[CCSD(T)//ωB97X-D3(BJ)] gas-phase dissociative ionization e⁻ + n-Si4H10 → SiH3SiH2SiH2SiH2 + H⁺ + 2 e⁻, parent molecule: tetrasilane (remark: not checked against measurements): thermochemical threshold at 0 K = 17.36 eV
[r2SCAN+rVV10] a-Si3N4, one Kr atom, at one cell's bottleneck, in a ring of 6 Si and 6 N atoms, centred 1.71 Å from the nearest atom of the undisturbed glass, closest contact Kr to N 2.45 Å (remark: a learned potential made the glass; bonds of the glass change): diffusion jump length λ = 6.1 Å, maximum host-atom displacement between the endpoints of the migration step = 0.5 Å, activation energy for that single hop out of the shallower well (coarser computational settings) = 2.69 eV, single-jump E_a from the more stable side (coarser settings) = 4.74 eV
[HSE06 ΔSCF] Si4O5N2 layer on the (001) surface of silicon, Si atom (bonded to 1 H at 1.47 Å, 1 O at 1.62 Å and 2 N at 1.74 to 1.78 Å; 1.9 Å into the amorphous Si4O5N2 from the interface) in a stack (remark: atoms' shifts narrowly missed their lab check; one small model of the interface; the frozen core made Si's shifts 12% too large in test molecules; includes this model's interface dipole): Si 2p chemical shift from the average binding energy in the bulk-like region of the elemental Si = 2.69 eV
[DFT-r2SCAN] Zn at the Σ3 (111)[1-10] symmetric tilt grain boundary of bcc Mo, one solute atom per 0.69 nm² (remark: not checked against measurements): FS segregation energy with the solute in its most stable site on either fracture surface, substitutional site in bulk Mo as zero (negative = bound) = -1.39 eV
[PBE0-D3(BJ)//ωB97X-D3(BJ)] splitting of a free HCOOH molecule into neutral HOCH and O fragments, parent molecule: formic acid (remark: not checked against measurements): ΔE_diss(0 K) = 7.65 eV
[r2SCAN on PBEsol geometries] tungsten carbide [P-6m2], B randomly substituted for C, 2.9 per 100 lattice sites, or 6% of the C sites: approx. W share of PDOS(E_F) = 84 %, approx. C share of PDOS(E_F) = 14 %, approx. B share of PDOS(E_F) = 2 %
[LAK on r2SCAN geometries] amorphous InGaZnO4, O atom (bonded to 2 Ga and 1 Zn; 3.00 Å from the defect) at interstitial H (charge +1; as a hydroxyl; nearest metals In at 2.6 Å, Ga at 2.7 Å, Zn at 2.7 Å, Zn at 2.8 Å and Ga at 3.0 Å) (remark: such values missed their lab check; a learned potential made the glass): nuclear quadrupole coupling constant C_Q of ¹⁷O = 4.77 MHz
[r2SCAN+rVV10] free-standing (001) slab of monoclinic (P21/c) Hf0.5Zr0.5O2 with 8 cation layers, Hf and Zr in alternate planes, with 2 × (O replaced by 2 F) on each face per 27 Å² cell (remark: not checked against measurements): mean bond length of F bound to 1 cation (at the face with the lower vacuum level) = 1.89 Å, mean Bader charge of F bound to 1 cation (at the face with the lower vacuum level) = -0.66 e, mean d(M–F_2c) on the lower-E_vac face = 2.09 Å, average Bader charge Q_B of fluorine with 2 neighbouring cations at the face where the vacuum level is lower = -0.74 e, mean d(M–O_3c) on the lower-E_vac face = 2.09 Å, average Bader charge Q_B of oxygen with 3 neighbouring cations at the face where the vacuum level is lower = -1.30 e
[r2SCAN+rVV10] unsupported 4-cation-layer (110) slab cleaved from ferroelectric o-HfO2 (Pca21), polar axis c, bare (remark: not checked against measurements): average cation Bader charge in cation layer 1 from the surface (averaged over both surfaces) = 2.57 e, average cation Bader charge in cation layer 2 from the surface (averaged over both surfaces) = 2.64 e
[PBEsol ΔSCF on r2SCAN+rVV10 geometries] pristine (0001) facet of α-phase Al2O3, C atom (bonded to 3 H and Si; one of 3 alike) of intact adsorbed SiHMe3, coverage 0.73 per nm² (remark: not checked against measurements; at best metastable, as a reacted form is lower): core-level C 1s binding-energy shift (relative to C bonded to 3 H and Si in gaseous SiHMe3) = -0.36 eV
[DD-PBE0 on HSE06 geometries] 4H-silicon carbide [P6_3mc], (N_{i}–P_{Si}) defect complex, 4H polytype, charge +1, spin 1/2, on the quasi-cubic site of Si, about C1 symmetry, nucleus: P with 4 C at 1.73 to 1.82 Å, part of the defect, 1.73 Å from the atom with the most spin (remark: the isotropic part lacks core polarization): ³¹P isotropic hyperfine interaction a_iso = -69.2 MHz, ³¹P anisotropic hyperfine coupling constant b (A∥ = a + 2b) = -3.15 MHz
[DFT-HSE06] SiO2 on Si(001) under 1.5% biaxial compression, Si dangling bond (backed by three Si, a centre of the Pb family) near the interface, 0.9 Å into the Si from interface 1 (remark: one site in one model; shallow levels aren't counted): stable charge state at the Si VBM = 0.00 e, equilibrium defect charge for the Fermi level at E_C of Si = -1 e